Computed values

KNa2SbS4 (I-42m, No. 121), (001) facet, 11.7 Å slab; DFT-PBE; ionisation energy: 6.17 eV
YSc2InN4 (I-4m2, No. 119); DFT-PBE; a-axis lattice constant: 4.674 Å; cell parameter along the c axis: 9.328 Å; density: 5.698 g/cm^3; average nearest-neighbor distance: 2.260 Å; smallest interatomic separation: 2.217 Å
ordered In0.8Al0.2P0.8As0.2 (R3m, No. 160); PET-OMAD-S (machine-learned potential); lowest zone-centre optic mode frequency (negative when imaginary): 34.86 1/cm
ordered Si0.5Ge0.5 (P3m1, No. 156), Si-site B, on 1 of 18 sublattice sites; PET-OMat-S (machine-learned potential); substitutional energy: 0.68 eV